intermetallic Mn2CuGa (space group P4/nmm); r²SCAN+rVV10; net magnetization 0.03 Bohr magnetons per atom
ScOBr (space group Pmmn); vdW-DF3-opt2; net magnetization 0.00 Bohr magnetons per atom
molybdenum chromium boride (MoCrB4) (space group R-3m); r²SCAN; net magnetization 0.00 Bohr magnetons per atom
RbMnO4 (space group I41/a); GGA-PBE; net magnetization 0.00 Bohr magnetons per atom
intermetallic BaMg2Cu2 (space group I4/mmm); GGA-PBE; net magnetization 0.00 Bohr magnetons per atom
chromium technetium fluoride (CrTcF6) (space group I4/mmm); r²SCAN+U; net magnetization 0.00 Bohr magnetons per atom
ordered CoIn0.2Ga0.8 (space group R-3m); r²SCAN; net magnetization 0.20 Bohr magnetons per atom
ruthenium iridium silicide (Ru3IrSi2) (space group P4/mmm); GGA-PBE; net magnetization 0.00 Bohr magnetons per atom
PON (space group R3m); GGA-PBE; net magnetization 0.00 Bohr magnetons per atom
lithium beryllium fluoride (LiBeF3) (space group R-3c); r²SCAN0; net magnetization 0.00 Bohr magnetons per atom
tin sulfide (SnS2) (space group P-3m1); GGA-PBE; net magnetization 0.00 Bohr magnetons per atom
Y3Pd4Ge4 (space group Immm); r²SCAN; net magnetization 0.00 Bohr magnetons per atom
OsMoBr6 (space group Pmm2); r²SCAN+U+rVV10; net magnetization 0.00 Bohr magnetons per atom
Fe2V4O13 (space group P2/m); r²SCAN+U; net magnetization 0.00 Bohr magnetons per atom
strontium thorium fluoride (SrThF6) (space group Cmmm); r²SCAN; net magnetization 0.00 Bohr magnetons per atom
LaPt5As (space group R-3m); r²SCAN; net magnetization 0.00 Bohr magnetons per atom
KC8Cl (space group P3m1); r²SCAN+rVV10; net magnetization 0.00 Bohr magnetons per atom
CaSiF6 (space group R-3); r²SCAN; net magnetization 0.00 Bohr magnetons per atom
Mg4Mo3O13 (space group P-43m); GGA-PBE; net magnetization 0.00 Bohr magnetons per atom
BaInSiF (space group P4/nmm); HSE; net magnetization 0.00 Bohr magnetons per atom
Rb2Ag2SnTe4 (space group Fmm2); HSE; net magnetization 0.00 Bohr magnetons per atom
intermetallic Nd4Ni5Ga3 (space group Pm); GGA-PBE (remark: 4f moments left out); net magnetization 0.00 Bohr magnetons per atom
CsKAu3As2 (space group P-3m1); r²SCAN+rVV10; net magnetization 0.00 Bohr magnetons per atom
cesium lithium iron oxide (Cs2Li2FeO4) (space group C2/m); r²SCAN; net magnetization 0.00 Bohr magnetons per atom